## Nb₂S₂SeTe (P3m1, trigonal)
DFT-PBE results
remark: doubtful: it includes the strain energy of another functional's geometry
E_f: -0.84 eV atom⁻¹

## L12 PtNi₃ (Pm3̄m, cubic)
MACE-MPA-0 (machine-learned potential) results
B0: 213 GPa

## WRb₄S₄ (P4̄3m, cubic)
DFT-PBEsol results
cell volume per atom: 31.9 Å^3/atom

## BaSnN2C2S2Cl2 (Pm), +1.6% biaxial strain in the (001) plane
DFT-PBEsol results
lattice constant a: 5.871 Å
unit-cell parameter b: 4.411 Å
c lattice constant: 8.436 Å
crystallographic density Dx: 3.421 g/cm^3
nearest-neighbor distance averaged over all atoms: 1.906 Å
distance from tin to the closest atom in its first coordination shell: 2.605 Å

## VTaN₂ (P6̄m2, hexagonal), at 3 GPa
DFT-PBEsol results
average DOS within approximately ±0.2 eV of the Fermi level: 0.093 states/eV per atom

## MoW₃Te₈ (P6̄m2, hexagonal)
rev-vdW-DF2 results
E_f: -0.10 eV atom⁻¹

## SnZn₂Li₆Pt₆Ge (Fmm2, orthorhombic)
DFT-PBE results
average DOS within approximately ±0.4 eV of the Fermi level: 0.392 states/eV per atom

## Ge2C3 (R3m), -0.75% biaxial strain in the (0001) plane
GFN1-xTB (tight binding) results
average DOS within approximately ±0.2 eV of the Fermi level: 0.135 states/eV per atom